DFT results

With r²SCAN+rVV10, we obtain for TlSbO2 [C2/c] a hole mass (at 2° from the normal to the ab plane) of 0.77 m_e, a hole mass (along b) of 0.81 m_e and a hole mass (at 2° from a) of 4.4 m_e.
With DFT-r2SCAN, we obtain for FeNiSb$_2$Zr$_2$ [R3m, rhombohedral] a hole mass (in the ab plane) of 1.1 m_e and a hole mass (along c) of 1.6 m_e.
Calculations on CaIn2As2O7 [R32] with DFT-r2SCAN yield a hole mass (in the ab plane) of 3.8 m_e and a hole mass (along c) of 2.6 m_e.
Calculations on Ba$_2$O$_6$SrW [I4/m, tetragonal] with DFT-r2SCAN yield a hole mass (in the ab plane) of 4.2 m_e and a hole mass (along c) of 9.5 m_e.
With DFT-r2SCAN, we obtain for Mo$_4$Na$_6$O$_{21}$U$_2$ [P$\bar{1}$, triclinic] a hole mass (along a) of 5.0 m_e.
With r²SCAN+rVV10, we obtain for Cl$_8$Na$_2$NpSr [P2/m, monoclinic] a hole mass (at 11° from [101]) of 3.2 m_e, a hole mass (at 9° from [10−1]) of 18 m_e and a hole mass (along b) of 39 m_e.
With r²SCAN+rVV10, we obtain for C$_{20}$H$_{14}$O$_2$ [P$\bar{1}$, triclinic] a hole mass (at 8° from [110]) of 4.8 m_e, a hole mass (at 9° from the normal to the ab plane) of 9.2 m_e and a hole mass (at 11° from [1−10]) of 27 m_e.
With r²SCAN+rVV10, we obtain for AsBrCdHg [Pmma, orthorhombic] a hole mass (along b) of 0.19 m_e, a hole mass (along a) of 2.1 m_e and a hole mass (along c) of 6.7 m_e.
Calculations on CaCl$_6$TlV [P312, trigonal] with r²SCAN+U+rVV10 yield a hole mass (in the ab plane) of 2.8 m_e and a hole mass (along c) of 1.1 m_e.
Calculations on InMoO4 [Cmmm] with r²SCAN+U yield a hole mass (along c) of 0.68 m_e, a hole mass (along b) of 2.1 m_e and a hole mass (along a) of 3.9 m_e.
Calculations on β-LiZnPO$_4$·H$_2$O with DFT-r2SCAN yield a hole mass (along b) of 8.8 m_e, a hole mass (along c) of 30 m_e and a hole mass (along a) of 48 m_e.
Calculations on AtCd$_2$Sb [I$\bar{4}$2d, tetragonal] with r²SCAN+rVV10 yield a hole mass (in the ab plane) of 0.55 m_e and a hole mass (along c) of 0.86 m_e.
With r²SCAN+rVV10, we obtain for Ag$_2$BaBr$_8$Os [P$\bar{1}$, triclinic] a hole mass (at 7° from the normal to the ab plane) of 2.1 m_e, a hole mass (at 7° from [110]) of 3.9 m_e and a hole mass (at 3° from [1−10]) of 25 m_e.
Calculations on Sr2Cu2ZnO2S2 [I4/mmm] with DFT-r2SCAN yield a hole mass (in the ab plane) of 0.48 m_e.
With DFT-r2SCAN, we obtain for AsCeNZn [R$\bar{3}$m, rhombohedral] a hole mass (in the ab plane) of 0.67 m_e and a hole mass (along c) of 6.8 m_e.
With r²SCAN+U, we obtain for Rb3AgNi2F9 [C2/m] a hole mass (at 3° from [10−1]) of 0.92 m_e, a hole mass (at 23° from [101]) of 5.8 m_e and a hole mass (along b) of 8.4 m_e.